DFT results

With r2SCAN+rVV10, we obtain for Ba2Hf7O16 (R-3, rhombohedral) a Wulff shape elongation of 1.41, an equilibrium morphology flatness of 1, an area fraction of the dominant facet family in the Wulff shape of 84 %, a ⟨γ⟩_Wulff of 1.18 J m-2, a nanoparticle formation energy (size 5 nm) of -3.625 eV per atom and a sphericity of the Wulff shape of 0.836.
Calculations on Ba3Ga3N5 (C2/c, monoclinic) with r2SCAN+rVV10 yield a Wulff shape elongation of 1.32, an equilibrium morphology flatness of 1.17, an area fraction of the dominant facet family in the Wulff shape of 32 %, a ⟨γ⟩_Wulff of 0.96 J m-2, a nanoparticle formation energy (size 5 nm) of -0.627 eV per atom and a sphericity of the Wulff shape of 0.89.
Calculations on CeHf7O16 (P-1, triclinic) with DFT (r2SCAN) yield a Wulff shape elongation of 1.06, an equilibrium morphology flatness of 1.08, an area fraction of the dominant facet family in the Wulff shape of 26 %, a ⟨γ⟩_Wulff of 1.26 J m-2, a nanoparticle formation energy (size 5 nm) of -3.632 eV per atom and a sphericity of the Wulff shape of 0.894.
With DFT (r2SCAN), we obtain for SrIr2Si2 (I4/mmm, tetragonal) a Wulff shape elongation of 1, an equilibrium morphology flatness of 1.45, an area fraction of the dominant facet family in the Wulff shape of 26.5 %, a ⟨γ⟩_Wulff of 1.49 J m-2, a nanoparticle formation energy (size 5 nm) of -0.747 eV per atom and a sphericity of the Wulff shape of 0.94.
Calculations on Ag2GaAlTe4 (I-4, tetragonal) with r2SCAN+rVV10 yield a Wulff shape elongation of 1.2, an equilibrium morphology flatness of 1, an area fraction of the dominant facet family in the Wulff shape of 43 %, a ⟨γ⟩_Wulff of 0.43 J m-2, a nanoparticle formation energy (size 5 nm) of -0.242 eV per atom and a sphericity of the Wulff shape of 0.93.
With r2SCAN+rVV10, we obtain for CdTe (cadmium telluride) a Wulff shape elongation of 1, an equilibrium morphology flatness of 1, a ⟨γ⟩_Wulff of 0.379 J m-2, a nanoparticle formation energy (size 5 nm) of -0.410 eV per atom and a sphericity of the Wulff shape of 0.92.
With r2SCAN+rVV10, we obtain for As2Te2S (R-3m, rhombohedral) a Wulff shape elongation of 1, an equilibrium morphology flatness of 1.79, an area fraction of the dominant facet family in the Wulff shape of 33 %, a ⟨γ⟩_Wulff of 0.25 J m-2, a nanoparticle formation energy (size 5 nm) of 0.015 eV per atom and a sphericity of the Wulff shape of 0.87.
With r2SCAN+rVV10, we obtain for YMg8Cu4 (I4/mmm, tetragonal) a Wulff shape elongation of 1, an equilibrium morphology flatness of 1, an area fraction of the dominant facet family in the Wulff shape of 22 %, a ⟨γ⟩_Wulff of 1.159 J m-2, a nanoparticle formation energy (size 5 nm) of 0.088 eV per atom and a sphericity of the Wulff shape of 0.98.
Calculations on VNiSi (Pnma, orthorhombic) with DFT (r2SCAN) yield a Wulff shape elongation of 1, an equilibrium morphology flatness of 1.02, an area fraction of the dominant facet family in the Wulff shape of 39 %, a ⟨γ⟩_Wulff of 2.364 J m-2, a nanoparticle formation energy (size 5 nm) of -0.390 eV per atom and a sphericity of the Wulff shape of 0.95.
Calculations on Sc5Se2 (C2/c, monoclinic) with r2SCAN+rVV10 yield a Wulff shape elongation of 1.1, an equilibrium morphology flatness of 1.03, an area fraction of the dominant facet family in the Wulff shape of 14 %, a ⟨γ⟩_Wulff of 1.213 J m-2, a nanoparticle formation energy (size 5 nm) of -0.785 eV per atom and a sphericity of the Wulff shape of 0.96.
With DFT (r2SCAN), we obtain for ZrMn4Ni15 (P4/mmm) a Wulff shape elongation of 1, an equilibrium morphology flatness of 1.06, a ⟨γ⟩_Wulff of 2.25 J m-2, a nanoparticle formation energy (size 5 nm) of -0.023 eV per atom and a sphericity of the Wulff shape of 0.95.
With r2SCAN+rVV10, we obtain for CsMnAs (P4/nmm, tetragonal) a Wulff shape elongation of 1, an equilibrium morphology flatness of 3.78, an area fraction of the dominant facet family in the Wulff shape of 66 %, a ⟨γ⟩_Wulff of 0.31 J m-2, a nanoparticle formation energy (size 5 nm) of -0.579 eV per atom and a sphericity of the Wulff shape of 0.68.